Formula; Case; Functional; Remark; Result
Ru(0001), with a quarter layer of O in hcp hollows (2×2); "S atom (in F3S, which has no bond to the surface; bonded to 3 F) of reacted SF6 (split into F3S (with no bond to the surface) and 3 × F (on Ru)), coverage 0.99 per nm²"; PBEsol ΔSCF on r2SCAN+rVV10 geometries; "its lab check passed, but had no case like this; other products may be lower; a charge-transfer final state, so the main line may lie higher"; S 2p3/2 binding energy (referenced to the Fermi level, calibrated to one measured line) 168.15 eV
clean (110) surface of molybdenum; S atom (bonded to 4 Mo of the surface) of reacted SOCl2 (split into S (on Mo), O (on Mo) and 2 × Cl (on Mo)), coverage 0.89 per nm²; PBEsol ΔSCF on r2SCAN+rVV10 geometries; other products may be lower; S 2p3/2 binding energy (referenced to the Fermi level, calibrated to one measured line) 161.80 eV
a-HfO2 functionalized with OH at 6.7 groups/nm²; S atom (bonded to H and C, and to Hf of the surface) of intact adsorbed MeSH, coverage 0.84 per nm²; HSE06 ΔSCF on r2SCAN+rVV10 geometries; "its lab check passed, but had no case like this; one small patch, and a learned potential made the glass"; BE(S 2p3/2) relative to E_vac of the surface prior to adsorption (single-line experimental calibration) 168.53 eV
clean (110) surface of tungsten; "S atom (in C2H5S; bonded to C, and to 3 W of the surface) of the adsorbed product of the step EtSH → SEt* + H* (EtSH dissociates at a bond to H), coverage 0.88 per nm²"; PBEsol ΔSCF on r2SCAN+rVV10 geometries; "its lab check passed, but had no case like this; the product may have lower forms"; S 2p3/2 binding energy (referenced to the Fermi level, calibrated to one measured line) 162.98 eV
clean (111) surface of rhodium; "S atom (in F3S; bonded to 3 F, and to Rh of the surface) of reacted SF6 (split into F3S (on Rh) and 3 × F (on Rh)), coverage 1.01 per nm²"; PBEsol ΔSCF on r2SCAN+rVV10 geometries; "its lab check passed, but had no case like this; other products may be lower"; S 2p3/2 binding energy (referenced to the Fermi level, calibrated to one measured line) 167.35 eV
clean RuAl(110) surface; S atom (bonded to H and C, and to 2 Ru of the surface) of intact adsorbed BuSH, coverage 1.00 per nm²; r2SCAN ΔSCF on r2SCAN+rVV10 geometries; "its lab check passed, but had no case like this; at best metastable, as a reacted form is lower"; S 2p3/2 binding energy (referenced to the Fermi level, calibrated to one measured line) 164.13 eV
amorphous Al2O3 with 7.2 OH per nm²; "S atom (bonded to O and Al of the surface; accepting an H bond from O) of reacted atomic S (turned into HOS (with OH from the slab, on Al)), coverage 0.90 per nm²"; r2SCAN ΔSCF on r2SCAN+rVV10 geometries; "its lab check passed, but had no case like this; one small patch, and a learned potential made the glass; the surface is metastable, as it has a lower form; other products may be lower; less sure, as electrons probably drifted into a level that the hole pulls down"; BE(S 2p3/2) relative to E_vac of the surface prior to adsorption (single-line experimental calibration) 168.38 eV
a-SiO2 functionalized with OH at 4.1 groups/nm²; "S atom (in a molecule with no bond to the surface; bonded to H and C; accepting 2 H bonds from O) of intact adsorbed HexSH, coverage 0.69 per nm²"; r2SCAN ΔSCF on r2SCAN+rVV10 geometries; "its lab check passed, but had no case like this; one small patch, and a learned potential made the glass; the surface is metastable, as it has a lower form"; BE(S 2p3/2) relative to E_vac of the surface prior to adsorption (single-line experimental calibration) 169.17 eV